DFT results

With hybrid DFT (HSE06), we obtain for rock-salt SrS [Fm-3m] a calculated band gap of 3.47 eV. In experiments on it, the band gap is 4.1 eV (298 K).